First-principles data

Formula & Case & Functional & Si-O distance (shorter breaking bond) [Å] & Si-O Mayer bond order (shorter breaking bond) & Si-O distance (longer breaking bond) [Å] & Si-O Mayer bond order (longer breaking bond) & Si-O distance (shorter forming bond) [Å] & Si-O Mayer bond order (shorter forming bond) \\
\hline
transition state (TS) of Si(OCH$_{3}$)$_{3}$(CH$_{2}$CH$_{2}$CH$_{3}$)(g) + cyclo[OSiH$_{2}$OSiH$_{2}$OSiH$_{2}$OSiH$_{2}$](g) → Si(OCH$_{3}$)$_{2}$(CH$_{2}$CH$_{2}$CH$_{3}$)(OSiH$_{2}$OSiH$_{2}$OSiH$_{2}$OSiH$_{2}$OCH$_{3}$)(g) & singlet path; second reactant: a molecular model of a siloxane ring of four Si; surface modeled: silica & ωB97X-D3(BJ) & 1.93 & 0.57 & 2.02 & 0.48 & 1.74 & 0.82 \\